Formula, Space group, Case, Method, Remark, Result
PdAg5, P2/m, -, DFT-r2SCAN, -, "near-Fermi-level density of states (DOS, window half-width ≈ 0.4 eV) 0.253 states/eV per atom"
Mg5NbO6, C2/m, -, MS-PBEl, "doubtful: a missing or small moment may come from starting with too little spin, or none", "near-Fermi-level density of states (DOS, window half-width ≈ 0.4 eV) 0.575 states/eV per atom"
IrSi2, Pnnm, -, DFT-HSE06, -, "near-Fermi-level density of states (DOS, window half-width ≈ 0.4 eV) 0.237 states/eV per atom; Γ-point frequency of the computational cell's topmost phonon branch 482.3 cm⁻¹"
W2Ti2S7Se, P3m1, -, TM, -, "near-Fermi-level density of states (DOS, window half-width ≈ 0.4 eV) 0.262 states/eV per atom"
Sc2TiRuAl2, I4mm, -, vdW-DF-cx, -, "near-Fermi-level density of states (DOS, window half-width ≈ 0.4 eV) 0.540 states/eV per atom"
Mo2Ru2CoIrSi6, Fmm2, under +3.6% shear between [010] and [001], DFT-r2SCAN, -, "near-Fermi-level density of states (DOS, window half-width ≈ 0.4 eV) 0.410 states/eV per atom; strain energy 1.999 meV/atom; shearing stress (τ) 1.393 GPa"
Ba3Fe2PbSe9, P-3m1, -, DFT (LDA), -, "near-Fermi-level density of states (DOS, window half-width ≈ 0.4 eV) 0.802 states/eV per atom; degree of spin polarisation around E_F -40.61 %; highest spin moment of any atom 2.384 μB"
Hg4SiGe3Te4, P3m1, under biaxial strain of -2.25% in the (0001) plane, DFT-HSE06, -, "near-Fermi-level density of states (DOS, window half-width ≈ 0.4 eV) 0.155 states/eV per atom; mean in-plane stress (negative in compression) -0.647 GPa"
CaAuIn2, Cmcm, -, DFT-PBEsol, -, "near-Fermi-level density of states (DOS, window half-width ≈ 0.4 eV) 0.323 states/eV per atom; Γ-point frequency of the computational cell's topmost phonon branch 180.3 cm⁻¹"
CuAu-type NbIr, -, -, DFT-PBEsol, -, "near-Fermi-level density of states (DOS, window half-width ≈ 0.4 eV) 0.826 states/eV per atom"
In3Ga3NAs5, Pmm2, -, r2SCAN+SOC, -, "near-Fermi-level density of states (DOS, window half-width ≈ 0.4 eV) 0.044 states/eV per atom"
Y4Hf3ZrPb4, C2/m, in the unit cell of Y4Hf3ZrSb4, DFT-HSE06, -, "near-Fermi-level density of states (DOS, window half-width ≈ 0.4 eV) 0.909 states/eV per atom"